Simulation summary

At the PBEsol level, Co2 Hf3 Pt2 Si5 (Pmm2, orthorhombic) shows a calculated bandgap energy of 0.00 eV. According to PBEsol, NbMo2C2 (R-3m) has a heat of formation of -0.32 eV atom⁻¹.